Simulation summary

crystal & space group & theory & remark & result \\
\hline
Ti2TaV3C4 & P-3m1 & PBEsol+DMFT & - & highest long-lived on-site d-electron moment in the paramagnetic (PM) phase 0.584 μ_B; instantaneous d-shell moment (maximum over sites) 1.867 μ_B; quasiparticle mass enhancement 1/Z 1.541 \\
ScAg2O4 & I41/a & v2-sregTM & doubtful: the average over energy may be far from the value at the Fermi level itself, and can even change the other way & DOS within ~0.4 eV of EF 0.511 states/eV per atom \\